First-principles data

Si(100)-(2×1) with the dangling bond of every dimer atom saturated by one F, surface Si atom (bonded to 3 Si, and to I of the adsorbate; 1.5 Å below the adsorbate-free surface's top heavy atom) beside reacted SiH2I2 (split into FH2ISi (with F from the slab, with no bond to the surface) and I (on Si)), adsorbate coverage of 0.85 per nm² | HSE06 ΔSCF on r2SCAN+rVV10 geometries (remark: its lab check passed, but had no case like this; other products may be lower) | BE(Si 2p3/2) relative to E_vac of the surface prior to adsorption (single-line experimental calibration): 106.35 eV | Si 2p3/2 CLS relative to the substrate component: 0.63 eV
β-Si3N4(0001) with 6.0 NH2 and 6.0 NH per nm², Si atom (in a molecule with no bond to the surface; bonded to 3 O and C) of intact adsorbed SiPh(OMe)3, coverage 0.67 per nm² | r2SCAN ΔSCF on r2SCAN+rVV10 geometries (remark: its lab check passed, but had no case like this) | BE(Si 2p3/2) relative to E_vac of the surface prior to adsorption (single-line experimental calibration): 106.59 eV | Si 2p3/2 CLS relative to the substrate component: 1.92 eV | initial-state contribution to the Si 2p3/2 core-level shift relative to the substrate peak: 1.13 eV | final-state contribution to the Si 2p3/2 core-level shift relative to the substrate peak: 0.79 eV
dried amorphous SiO₂ surface with strained, exposed Si and a free OH density of 1.4 nm⁻², Si atom (bonded to 2 H and 2 N) of intact adsorbed SiH2(NEt2)2, adsorbate coverage of 0.69 per nm² | PBEsol ΔSCF on r2SCAN+rVV10 geometries (remark: its lab check passed, but had no case like this; one small patch, and a learned potential made the glass; the surface is metastable, as it has a lower form; at best metastable, as a reacted form is lower) | BE(Si 2p3/2) relative to E_vac of the surface prior to adsorption (single-line experimental calibration): 107.36 eV | Si 2p3/2 CLS relative to the substrate component: -1.21 eV
non-crystalline Al₂O₃ carrying 7.2 OH per nm² of surface, Si atom (in a molecule with no bond to the surface; bonded to 3 H and N; one of 3 alike) of intact adsorbed trisilylamine, adsorbate coverage of 0.90 per nm² | r2SCAN ΔSCF on r2SCAN+rVV10 geometries (remark: its lab check passed, but had no case like this; one small patch, and a learned potential made the glass; the surface is metastable, as it has a lower form) | BE(Si 2p3/2) relative to E_vac of the surface prior to adsorption (single-line experimental calibration): 105.84 eV